When RhZnAl4 [I41/amd] is calculated with DFT-r2SCAN, the electric field gradient (EFG) Vzz at rhodium nuclei is -0.42 ×10²¹ V/m², the asymmetry parameter η of the Rh EFG tensor is 0.00, the electric field gradient (EFG) Vzz at zinc nuclei is 0.60 ×10²¹ V/m², the asymmetry parameter η of the Zn EFG tensor is 0.00, the Zn NQCC (absolute value) is 1.76 MHz and the maximum zinc nuclear quadrupole resonance (NQR) frequency is 0.527 MHz.

When ordered Zr0.5Ti0.5Cr2 [F-43m, #216] is calculated with DFT-r2SCAN, the electric field gradient (EFG) Vzz at zirconium nuclei is 2.67 ×10²¹ V/m², the asymmetry parameter η of the Zr EFG tensor is 0.10, the Zr NQCC (absolute value) is 11.4 MHz, the maximum zirconium nuclear quadrupole resonance (NQR) frequency is 3.40 MHz, the electric field gradient (EFG) Vzz at titanium nuclei is -1.32 ×10²¹ V/m² and the asymmetry parameter η of the Ti EFG tensor is 0.23.

When Pb2LuAl3O8 [Pn-3m, #224] is calculated with DFT-r2SCAN, the electric field gradient (EFG) Vzz at lead nuclei is -38.3 ×10²¹ V/m², the asymmetry parameter η of the Pb EFG tensor is 0.00, the electric field gradient (EFG) Vzz at lutetium nuclei is -27.2 ×10²¹ V/m², the asymmetry parameter η of the Lu EFG tensor is 0.00, the Lu NQCC (absolute value) is 2296 MHz and the maximum lutetium nuclear quadrupole resonance (NQR) frequency is 492 MHz.

When NaAc(TeO3)2 [C2/c] is calculated with DFT-r2SCAN, the electric field gradient (EFG) Vzz at sodium nuclei is -1.68 ×10²¹ V/m², the asymmetry parameter η of the Na EFG tensor is 0.02, the Na NQCC (absolute value) is 4.22 MHz, the maximum sodium nuclear quadrupole resonance (NQR) frequency is 2.11 MHz, the electric field gradient (EFG) Vzz at actinium nuclei is 13.4 ×10²¹ V/m² and the asymmetry parameter η of the Ac EFG tensor is 0.39.

When KLiCdSe2 [P3m1] is calculated with r2SCAN+rVV10, the electric field gradient (EFG) Vzz at potassium nuclei is -1.05 ×10²¹ V/m², the asymmetry parameter η of the K EFG tensor is 0.00, the K NQCC (absolute value) is 1.53 MHz, the maximum potassium nuclear quadrupole resonance (NQR) frequency is 0.766 MHz, the electric field gradient (EFG) Vzz at lithium nuclei is 0.152 ×10²¹ V/m² and the asymmetry parameter η of the Li EFG tensor is 0.00.

We ran DFT-r2SCAN on Y2RuGa8 [P4/mmm] and found that its electric field gradient (EFG) Vzz at yttrium nuclei is -0.94 ×10²¹ V/m², its asymmetry parameter η of the Y EFG tensor is 0.00, its electric field gradient (EFG) Vzz at ruthenium nuclei is -1.25 ×10²¹ V/m², its asymmetry parameter η of the Ru EFG tensor is 0.00, its Ru NQCC (absolute value) is 13.9 MHz and its maximum ruthenium nuclear quadrupole resonance (NQR) frequency is 4.17 MHz.

When Fe8RhS8 [Fmmm, #69] is calculated with DFT-r2SCAN, the electric field gradient (EFG) Vzz at iron nuclei is 2.79 ×10²¹ V/m², the asymmetry parameter η of the Fe EFG tensor is 0.95, the electric field gradient (EFG) Vzz at rhodium nuclei is 3.25 ×10²¹ V/m² and the asymmetry parameter η of the Rh EFG tensor is 0.37.

When MgAgAu4Zn2 [R-3m, #166] is calculated with DFT-r2SCAN, the electric field gradient (EFG) Vzz at zinc nuclei is 0.28 ×10²¹ V/m², the asymmetry parameter η of the Zn EFG tensor is 0.00, the Zn NQCC (absolute value) is 0.812 MHz and the maximum zinc nuclear quadrupole resonance (NQR) frequency is 0.244 MHz.

We ran DFT-r2SCAN on Ti4Mo2Al3 [C2/m, #12] and found that its electric field gradient (EFG) Vzz at molybdenum nuclei is 9.29 ×10²¹ V/m², its asymmetry parameter η of the Mo EFG tensor is 0.42, its Mo NQCC (absolute value) is 4.94 MHz and its maximum molybdenum nuclear quadrupole resonance (NQR) frequency is 1.44 MHz.

We ran r2SCAN+rVV10 on VSe4Br [C2/c, #15] and found that its electric field gradient (EFG) Vzz at vanadium nuclei is 4.89 ×10²¹ V/m², its asymmetry parameter η of the V EFG tensor is 0.31, its V NQCC (absolute value) is 6.15 MHz, its maximum vanadium nuclear quadrupole resonance (NQR) frequency is 1.30 MHz, its electric field gradient (EFG) Vzz at bromine nuclei is -20.0 ×10²¹ V/m² and its asymmetry parameter η of the Br EFG tensor is 0.16.

We ran DFT-r2SCAN on Pt14CuIn [Amm2] and found that its electric field gradient (EFG) Vzz at copper nuclei is 3.17 ×10²¹ V/m², its asymmetry parameter η of the Cu EFG tensor is 0.36, its Cu NQCC (absolute value) is 16.9 MHz, its maximum copper nuclear quadrupole resonance (NQR) frequency is 8.62 MHz, its electric field gradient (EFG) Vzz at indium nuclei is 4.70 ×10²¹ V/m² and its asymmetry parameter η of the In EFG tensor is 0.08.

When LaAu2In [P63/mmc, #194] is calculated with DFT-r2SCAN, the electric field gradient (EFG) Vzz at lanthanum nuclei is -2.73 ×10²¹ V/m², the asymmetry parameter η of the La EFG tensor is 0.00, the La NQCC (absolute value) is 13.6 MHz, the maximum lanthanum nuclear quadrupole resonance (NQR) frequency is 2.91 MHz, the electric field gradient (EFG) Vzz at indium nuclei is 11.6 ×10²¹ V/m² and the asymmetry parameter η of the In EFG tensor is 0.00.

When ScHfAl6 [P4/mmm, #123] is calculated with DFT-r2SCAN, the electric field gradient (EFG) Vzz at scandium nuclei is 0.79 ×10²¹ V/m², the asymmetry parameter η of the Sc EFG tensor is 0.00, the Sc NQCC (absolute value) is 4.18 MHz, the maximum scandium nuclear quadrupole resonance (NQR) frequency is 0.896 MHz, the electric field gradient (EFG) Vzz at hafnium nuclei is -3.81 ×10²¹ V/m² and the asymmetry parameter η of the Hf EFG tensor is 0.00.

When Sr2IrSi [Amm2, #38] is calculated with DFT-r2SCAN, the electric field gradient (EFG) Vzz at silicon nuclei is 2.94 ×10²¹ V/m² and the asymmetry parameter η of the Si EFG tensor is 0.97.

When Am3Bi [P63/mmc, #194] is calculated with r2SCAN+rVV10, the electric field gradient (EFG) Vzz at bismuth nuclei is 2.80 ×10²¹ V/m², the asymmetry parameter η of the Bi EFG tensor is 0.00, the Bi NQCC (absolute value) is 28.6 MHz and the maximum bismuth nuclear quadrupole resonance (NQR) frequency is 4.77 MHz.

When KTl2NpBr6 [P21/c, #14] is calculated with r2SCAN+U, the electric field gradient (EFG) Vzz at potassium nuclei is 0.70 ×10²¹ V/m², the asymmetry parameter η of the K EFG tensor is 0.64, the K NQCC (absolute value) is 1.02 MHz, the maximum potassium nuclear quadrupole resonance (NQR) frequency is 0.543 MHz, the electric field gradient (EFG) Vzz at thallium nuclei is 5.72 ×10²¹ V/m² and the asymmetry parameter η of the Tl EFG tensor is 0.43.

When Ru2TiGa [P4/mmm, #123] is calculated with DFT-r2SCAN, the electric field gradient (EFG) Vzz at ruthenium nuclei is -5.08 ×10²¹ V/m², the asymmetry parameter η of the Ru EFG tensor is 0.28, the Ru NQCC (absolute value) is 56.5 MHz, the maximum ruthenium nuclear quadrupole resonance (NQR) frequency is 16.7 MHz, the electric field gradient (EFG) Vzz at titanium nuclei is -1.02 ×10²¹ V/m² and the asymmetry parameter η of the Ti EFG tensor is 0.00.

We ran r2SCAN+rVV10 on TlICl4 [Fddd, #70] and found that its electric field gradient (EFG) Vzz at thallium nuclei is -4.60 ×10²¹ V/m², its asymmetry parameter η of the Tl EFG tensor is 0.17, its electric field gradient (EFG) Vzz at iodine nuclei is -185 ×10²¹ V/m², its asymmetry parameter η of the I EFG tensor is 0.01, its I NQCC (absolute value) is 3075 MHz and its maximum iodine nuclear quadrupole resonance (NQR) frequency is 923 MHz.

We ran DFT-r2SCAN on Fe3Co3Ga2 [Pmmm, #47] and found that its electric field gradient (EFG) Vzz at gallium nuclei is 2.85 ×10²¹ V/m², its asymmetry parameter η of the Ga EFG tensor is 0.10, its Ga NQCC (absolute value) is 11.8 MHz and its maximum gallium nuclear quadrupole resonance (NQR) frequency is 5.89 MHz.

We ran DFT-r2SCAN on BaPd4Bi2 [I4/mcm, #140] and found that its electric field gradient (EFG) Vzz at barium nuclei is 18.3 ×10²¹ V/m², its asymmetry parameter η of the Ba EFG tensor is 0.00, its Ba NQCC (absolute value) is 104 MHz, its maximum barium nuclear quadrupole resonance (NQR) frequency is 52.2 MHz, its electric field gradient (EFG) Vzz at palladium nuclei is 3.30 ×10²¹ V/m² and its asymmetry parameter η of the Pd EFG tensor is 0.55.

We ran r2SCAN+rVV10 on NaTlTcBr6 [P-31c] and found that its electric field gradient (EFG) Vzz at sodium nuclei is 0.30 ×10²¹ V/m², its asymmetry parameter η of the Na EFG tensor is 0.04, its Na NQCC (absolute value) is 0.757 MHz, its maximum sodium nuclear quadrupole resonance (NQR) frequency is 0.379 MHz, its electric field gradient (EFG) Vzz at thallium nuclei is -0.27 ×10²¹ V/m² and its asymmetry parameter η of the Tl EFG tensor is 0.30.

When RbZn2NpCl8 [R-3, #148] is calculated with r2SCAN+U, the electric field gradient (EFG) Vzz at rubidium nuclei is 1.81 ×10²¹ V/m², the asymmetry parameter η of the Rb EFG tensor is 0.00, the Rb NQCC (absolute value) is 5.84 MHz, the maximum rubidium nuclear quadrupole resonance (NQR) frequency is 2.92 MHz, the electric field gradient (EFG) Vzz at zinc nuclei is -4.92 ×10²¹ V/m² and the asymmetry parameter η of the Zn EFG tensor is 0.00.

When LiPt3B [P-62m, #189] is calculated with DFT-r2SCAN, the electric field gradient (EFG) Vzz at lithium nuclei is 0.13 ×10²¹ V/m², the asymmetry parameter η of the Li EFG tensor is 0.02, the Li NQCC (absolute value) is 0.125 MHz and the maximum lithium nuclear quadrupole resonance (NQR) frequency is 0.063 MHz.

We ran DFT-r2SCAN on MnV2Te4 [C2/m] and found that its electric field gradient (EFG) Vzz at manganese nuclei is -1.40 ×10²¹ V/m², its asymmetry parameter η of the Mn EFG tensor is 0.44, its Mn NQCC (absolute value) is 11.2 MHz, its maximum manganese nuclear quadrupole resonance (NQR) frequency is 3.24 MHz, its electric field gradient (EFG) Vzz at vanadium nuclei is 2.17 ×10²¹ V/m² and its asymmetry parameter η of the V EFG tensor is 0.14.